Q: What does r²SCAN give for an oxygen monovacancy complexed with substitutional fluorine on the oxygen site in alpha-OSn (charge +1, atom: F with 4 Sn at 2.30 to 2.44 Å and 3 O at 2.57 to 2.62 Å, part of the defect)?
A: The net Bader charge on F in the ground state is -0.84 e.

Task: estimate the ωB97M-V//ωB97X-D3(BJ) result for the gas-phase protolysis VCl4 + (CH3)3CNH2 → V((CH3)3CNH)Cl3 + HCl (remark: this method missed its lab check on transition metals' reaction enthalpies).
Answer: ΔH of reaction at 298 K -6.2 kJ mol⁻¹, reaction Gibbs energy Δ_rG at 100 °C and 1 bar -2.0 kJ mol⁻¹, reaction Gibbs energy Δ_rG at 200 °C and 1 bar -0.4 kJ mol⁻¹, reaction Gibbs energy Δ_rG at 300 °C and 1 bar 1.1 kJ mol⁻¹ and reaction Gibbs energy Δ_rG at 400 °C and 1 bar 2.6 kJ mol⁻¹

Q: What does rev-vdW-DF2 on r2SCAN+rVV10 geometries give for single Hf atom on Se-deficient freestanding monolayer 1H-WSe2, two neighbouring Se atoms removed from the top surface (remark: not checked against measurements; leaving the opening costs more)?
A: The through-layer migration barrier for an atom landing on the upper face, relative to its landing site is 4.29 eV and the energy barrier for penetration through the sheet from below, measured from the landing site is 0.74 eV.

Q: What does harmonic transition-state theory on RPBE//rev-vdW-DF2 give for cyclo[C(CH(CH3)2)CHCHC(CH3)(O)CHCH](ads) + O(ads) → cyclo[C(C(CH3)2)CHCHC(CH3)(O)CHCH](ads) + OH(ads) on Ru(10-11) (remark: a lower path, on which other bonds change too, may exist; only an estimate, as no saddle converged)?
A: The log10 k_fwd (s⁻¹ per site, unit coverages) at 200 °C is -4.9, the log10 k_fwd (s⁻¹ per site, unit coverages) at 300 °C is -1.8, the log10 k_fwd (s⁻¹ per site, unit coverages) at 400 °C is 0.4 and the log10 k_b (s⁻¹ per site, unit coverages) at 300 °C is 2.6.

Task: estimate the r2SCAN+rVV10 result for EtSH adsorbed on diamond(111), with one H on each top C atom (undissociated, 1.14 molecules/nm²) (remark: not checked against measurements).
Answer: adsorption energy, defined as E(adsorbate/surface) − E(surface) − E(free adsorbate) -0.31 eV

Q: What does LAK on r2SCAN geometries give for the O atom (of those within 4 Å) whose 1s level changes most at an O vacancy (charge 0) in non-crystalline In–Ga–Zn oxide with [In]:[Ga]:[Zn] = 4:2:3 (remark: such values missed their lab check; a learned potential made the glass; some sites may ionize in a larger cell; some sites include a lasting rearrangement of the glass)?
A: The average absolute quadrupolar coupling constant C_Q of O-17, 4 sites bonded to 1 In, 1 Ga and 1 Zn is 3.92 MHz.

Task: estimate the HISS result for a Ga vacancy near the interface of SiO2 on the polar faces of Al0.25Ga0.75N (5.8 Å into the Al0.25Ga0.75N from interface 1, the metal face, (0001), of Al0.25Ga0.75N against SiO2, at a site bonded to 4 N) (remark: one site in one model; a metastable level in HSE06; the defect moves or rebonds away from this site; includes a wider rearrangement of the stack; not converged with the cell's size; an unsure charge correction; the same calculation in HSE06 missed its lab check).
Answer: trap energy E_T − E_V for the +3/+2 transition, with respect to the Al0.25Ga0.75N valence band 1.73 eV

Q: What does LAK on r2SCAN geometries give for an In atom (bonded to 6 O at 2.08 to 2.26 Å) in amorphous oxide of In and Zn in the atomic ratio 1:1 (non-defective cell, melt-quench realization 5) (remark: such values missed their lab check, which had only other elements; a learned potential made the glass)?
A: The quadrupole coupling constant C_Q of ¹¹⁵In is -186 MHz.

Q: What does r2SCAN+rVV10//rev-vdW-DF2 give for the reaction Rh(EtCp)(chd)* + O* → Rh(cyclo[CH2CHCHCHCHCH])(EtCp)* + OH* on Rh(100) (chd: 1,3-cyclohexadiene) (remark: the same calculation in rev-vdW-DF2 missed its lab check)?
A: The E_a relative to separately adsorbed reactants is 1.76 eV.

Q: What does r2SCAN on HSE06 geometries give for an oxygen divacancy in rutile GeO2 (charge +1, spin 1/2, about C2h symmetry, nucleus: O with 3 Ge at 1.86 to 1.87 Å, 1.86 Å from the atom with the most spin, mean of 2 alike) (remark: in a test radical the isotropic part was over 25% off the all-electron value)?
A: The isotropic hyperfine parameter a for ¹⁷O is -45.6 MHz and the anisotropic part b of the ¹⁷O hyperfine interaction (A∥ = a_iso + 2b) is -7.07 MHz.

Task: estimate the r²SCAN result for the nearest metal to an H on metal at an O vacancy holding two H (charge 0) in non-crystalline In–Ga–Zn oxide with [In]:[Ga]:[Zn] = 1:3:2 (remark: such values missed their lab check; a learned potential made the glass; some sites aren't minima in HSE06; some sites include a lasting rearrangement of the glass).
Answer: absolute ⁷¹Ga C_Q (mean of 10 sites where that metal is Ga) 18.5 MHz, smallest absolute ⁷¹Ga NQCC (C_Q) across 10 sites where that atom is Ga 8.0 MHz, magnitude of the strongest ⁷¹Ga NMR quadrupolar coupling C_Q among 10 such Ga sites 28.4 MHz and 1σ variability of the ⁷¹Ga QCC magnitude (C_Q) among 10 Ga sites 7.2 MHz

Task: estimate the PBEsol at r2SCAN's lattice result for the hydrogen interstitial complexed with substitutional carbon on the silicon site in zinc-blende GeSi (an ordered alloy, charge 0, C3v symmetry, local vibrational mode: the 3rd highest of 4, 2-fold degenerate).
Answer: vibrational wavenumber in the harmonic approximation using a cell with 64 sites and a single k point 558 cm⁻¹

Task: estimate the r²SCAN result for C trapped at a vacancy of Ti in TiSi2 [Cmcm] (C next to 3 Si and 2 Ti).
Answer: QTAIM atomic charge q(C) -2.48 e and C Bader volume 13.3 Å³

Q: What does r²SCAN give for a Ga atom (bonded to 4 O; 3.32 Å from the defect) at an O vacancy with two H 3.4 and 5.8 Å away (charge +2; as one H on metal and a hydroxyl; the missing O was bonded to 2 Ga and 1 Zn; the metals nearest to the vacant site are Ga at 1.7 Å, Ga at 2.0 Å, Zn at 2.2 Å, Ga at 3.3 Å and Zn at 3.4 Å) in amorphous Ga-Zn oxide (Ga:Zn = 2:1) (remark: such values missed their lab check; a learned potential made the glass; includes a lasting rearrangement of the glass)?
A: The ⁷¹Ga QCC (C_Q) is 17.5 MHz and the quadrupolar asymmetry parameter η_Q is 0.34.

Q: What does PBEsol on HSE06 geometries give for substitutional yttrium on the zirconium site complexed with substitutional lanthanum on the hafnium site in HfO4Zr [Pc] (polar orthorhombic phase, Hf and Zr in alternate (001) planes, charge -1, spin 1/2, about C1 symmetry, nucleus: Y with 7 O at 2.16 to 2.37 Å, part of the defect, 6.97 Å from the atom with the most spin) (remark: this charge is never the stable one; the defect's images may have set the spin's place; the isotropic part lacks core polarization)?
A: The ⁸⁹Y Fermi contact coupling a_iso is 0.23 MHz and the anisotropic ⁸⁹Y hyperfine parameter b (A∥ = a + 2b) is -0.03 MHz.

Q: What does GGA-PBEsol give for Nb randomly substituted for Cu in Cu [Fm-3m] (N_defects/N_sites = 5.8/100)?
A: The density of states at the Fermi level is 0.41 states/(eV atom).

Task: estimate the r2SCAN with a full core hole result for an O atom (neighbours In at 2.15 Å (which has 5 O), In at 2.16 Å (6 O), In at 2.25 Å (4 O), In at 2.34 Å (5 O); 2.33 Å from the defect) at an O vacancy (charge 0; the missing O was bonded to 4 In; nearest metals In at 1.7 Å, In at 2.2 Å, In at 2.3 Å, In at 2.6 Å and In at 3.8 Å) in a-In2O3 (broadening width 1 eV, energies corrected to reproduce the experimental peak in ZnO) (remark: such values missed their lab check; a learned potential made the glass; it may ionize in a larger cell; includes a lasting rearrangement of the glass).
Answer: rising-edge energy at 0.25 Mb in the O K-edge absorption spectrum 531.07 eV, normalized first moment of the O K-edge XAS spectrum over 528–548 eV 537.87 eV, oxygen K-edge absorption peak energy (1st of 3 peaks) 533.7 eV, E_peak (O K-edge XAS, 2nd of 3 peaks) 537.1 eV and O K-edge absorption peak energy (3rd of 3 peaks) 539.4 eV

Q: What does HSE give for substitutional zirconium on the lanthanum site complexed with substitutional nitrogen on the oxygen site in hexagonal La2O3 (lowest formation energy configuration for each q) (remark: not checked against measurements)?
A: The ΔE^f (q = 0, hydrostatic, ΔV/V_0 = -1.5%) is -38 meV, the ΔE^f (q = 0, hydrostatic, ΔV/V_0 = +1.5%) is 18 meV, the E_form(ε_biax = -2%) − E_form(ε_biax = 0), (001) plane, q = 0 is -172 meV, the E_form(ε_biax = +2%) − E_form(ε_biax = 0), (001) plane, q = 0 is 116 meV, the change in defect formation energy at -1% strain under uniaxial stress along [100] for charge state 0, most favorable orientation is -17 meV and the change in defect formation energy at +1% strain under uniaxial stress along [100] for charge state 0, most favorable orientation is 6 meV.

Q: What does r2SCAN+rVV10 give for the ligand transfer F* + SnCl4 → Cl* + SnFCl3, which hands Cl to a top In atom (originally bonded to 6 F) on (01-12) InF3 (simulation cell with a 1.17 nm² cross-section parallel to the surface)?
A: The ZPE correction to the adsorption energy before reaction is 0.05 eV and the ZPVE correction to ΔE_rxn (separated products relative to separated reactants) is 0.00 eV.

Task: estimate the GGA-PBEsol result for zinc blende AlN with Sr on 12.5% of the cation sites and Si on 12.5% of the cation sites (stress-free, one quasi-random Al36Sr6Si6N48 cell) (remark: not checked against measurements).
Answer: relative energy (wurtzite phase = 0) 27.0 meV per formula unit

Q: What does HSE give for substitutional mercury on the magnesium site in MgO [Fm-3m] (charge +1, spin 1/2, about D4h symmetry, nucleus: O with 5 Mg at 2.09 to 2.17 Å and 1 Hg at 2.17 Å, 2.17 Å from the atom with the most spin, mean of 4 alike)?
A: The ¹⁷O HFC principal value A_ii (lowest in magnitude) is -5.54 MHz, the intermediate-magnitude principal value of the ¹⁷O hyperfine tensor is -5.85 MHz, the oxygen-17 hyperfine interaction tensor eigenvalue farthest from zero is -101 MHz and the core spin-polarisation contribution to A_iso(¹⁷O) is 26.6 MHz.

Task: estimate the GGA-PBEsol result for sulfur hopping between interstitial positions in cubic O3Y2 (path: the lowest for long-range travel, charge +2) (remark: not checked against measurements).
Answer: lowest principal component of the activation elastic dipole tensor, transition state minus the orientation average of the ground state (positive if the crystal expands) -11.3 eV, middle eigenvalue of ΔP = P_saddle − ⟨P_ground state⟩, with ⟨ ⟩ the average over orientations (positive for lattice expansion) -1.6 eV and largest eigenvalue of ΔP_ij = P_ij(saddle) − ⟨P_ij(ground state)⟩ averaged over orientations (positive for lattice expansion) 9.7 eV

Task: estimate the HSE result for Nb on Hf's site next to Sc on Hf's site in monoclinic HfO2 [P21/c] (charge -1, spin 1/2, about C1 symmetry, nucleus: Nb with 7 O at 1.96 to 2.28 Å, part of the defect and with the most spin) (remark: not checked against measurements).
Answer: eQV_zz/h of the ⁹³Nb nucleus 125 MHz and electric field gradient asymmetry parameter 0.41

Task: estimate the r²SCAN result for an In atom (bonded to 5 O; to 6 O without the defect; 2.26 Å from the defect) at an O vacancy (charge +2; the missing O was bonded to 2 In and 1 Ga; nearest metals In at 2.3 Å, Ga at 2.3 Å, In at 2.4 Å, Ga at 3.2 Å and In at 3.4 Å) in amorphous oxide of In and Ga in the atomic ratio 3:1 (remark: such values missed their lab check, which had only other elements; a learned potential made the glass; includes a lasting rearrangement of the glass).
Answer: quadrupole coupling constant C_Q of ¹¹⁵In 313 MHz and quadrupolar asymmetry parameter η_Q 0.68